First-principles data

EAM (force field) run on TaPd7 in I4/mmm finished: bulk modulus = 176 GPa
HISS run on strontium nickel tin germanide SrNiSn2Ge in No. 107 finished: bulk modulus = 73 GPa
HSE06 run on VAu3 in Pm-3m finished: bulk modulus = 130 GPa
PBEsol run on Cd3 Hg1 S3 Se1 in No. 38 finished: bulk modulus = 59 GPa
r2SCAN run on intermetallic CrPt2Al4 in No. 166 finished: bulk modulus = 157 GPa
Stillinger-Weber (force field) run on Hg5 S4 Se1 Te1 Zn1 in No. 6 finished: bulk modulus = 65 GPa
SevenNet-0 (machine-learned potential) run on lanthanum iridium oxide La4IrO7 in No. 12 finished: bulk modulus = 105 GPa
r2SCAN run on intermetallic CrMn2Pd in No. 225 (remark: doubtful: the cell is unstable against strain in DFT) finished: bulk modulus = 112 GPa